Simulation summary

HSE gives a neutral vacancy on the vanadium sublattice (v_V) in VMoMn4 in F-43m (24-site supercell, all Δμ = 0 relative to the elemental phases) (remark: doubtful: it includes the strain energy of another functional's geometry) a formation energy E_f of 3.75 eV.

MACE-MPA-0 (machine-learned potential) gives neutral antisite palladium on the selenium sublattice (Pd_Se) (next to 3 Pd) in Pd2SnTe3Se3 in Cm (27-site supercell, all Δμ = 0 relative to the elemental phases) a formation energy E_f of 0.09 eV.

PET-OMat-S (machine-learned potential) predicts that a neutral vacancy on the nitrogen sublattice (V_N) (next to 1 Cr and 5 Ti) in Ti4CrCN4 in C2/m (30-site supercell, all Δμ = 0 relative to the elemental phases) (remark: not the ground state) has a formation energy E_f of 2.26 eV.

LDA predicts that a neutral Sn-on-Ge antisite (site 5 of 6) in Sn5Ge6Si5 in P1 (32-atom cell, from the pure elements) (remark: doubtful: it includes the strain energy of another functional's geometry) has a formation energy E_f of -0.17 eV.

r²SCAN+rVV10 gives a neutral Ti vacancy in TiCoAl in Cmcm (36-atom cell, from the pure elements) a formation energy E_f of 3.01 eV.

HSE predicts that a neutral vacancy on the phosphorus sublattice (V_P) in In4Al2P3As3 in R3 (24-site supercell, all Δμ = 0 relative to the elemental phases) (remark: doubtful: it includes the strain energy of another functional's geometry) has a formation energy E_f of 3.55 eV.

r²SCAN+D4 gives a neutral vacancy on the potassium sublattice (V_K) (10-fold site) in K2As3 in Fmmm (30-atom supercell, K-rich conditions) a formation energy E_f of 2.25 eV.

HSE gives a neutral vacancy on the titanium sublattice (V_Ti) in ZrTiGe2Te2 in P4mm (24-site supercell, all Δμ = 0 relative to the elemental phases) (remark: doubtful: it includes the strain energy of another functional's geometry) a formation energy E_f of 2.85 eV.

HSE predicts that a neutral vacancy on the nickel sublattice (V_Ni) (next to 1 Co, 3 Mn and 8 Ni) in MnCoNi6 in C2/m (32-site supercell, all Δμ = 0 relative to the elemental phases) (remark: doubtful: it includes the strain energy of another functional's geometry) has a formation energy E_f of 1.53 eV.

r²SCAN gives neutral antisite molybdenum on the tungsten sublattice (Mo_W) (site 3 of 3) in NbW6Mo in P4/mmm (32-site supercell, all Δμ = 0 relative to the elemental phases) a formation energy E_f of -0.03 eV.

MACE-MPA-0 (machine-learned potential) predicts that neutral antisite antimony on the nickel sublattice (Sb_Ni) (site 2 of 3) in Ca2Ni4InSb3 in P-4m2 (30-site supercell, all Δμ = 0 relative to the elemental phases) has a formation energy E_f of 1.69 eV.

optB86b-vdW gives a neutral vacancy on the molybdenum sublattice (V_Mo) in ZrMoSeTe3 in P3m1 (24-site supercell, all Δμ = 0 relative to the elemental phases) (remark: doubtful: it includes the strain energy of another functional's geometry) a formation energy E_f of 2.95 eV.

r²SCAN gives a neutral calcium self-interstitial (Ca_i) in Ca2Pt3AlGe4 in P-4m2 (30-site supercell, all Δμ = 0 relative to the elemental phases) a formation energy E_f of 2.48 eV.

PET-OMAD-S (machine-learned potential) gives a neutral vacancy on the aluminum sublattice (V_Al) in Sc2Ga8Al in P4/mmm (44-site supercell, all Δμ = 0 relative to the elemental phases) a formation energy E_f of 0.18 eV.

r²SCAN gives neutral antisite sulfur on the copper sublattice (S_Cu) in CsCuS in Cmcm (36-site supercell, all Δμ = 0 relative to the elemental phases) (remark: doubtful) a formation energy E_f of 0.74 eV.

PET-OMat-S (machine-learned potential) predicts that a neutral vacancy on the indium sublattice (V_In) in UPdIn in P31m (27-site supercell, all Δμ = 0 relative to the elemental phases) has a formation energy E_f of 1.83 eV.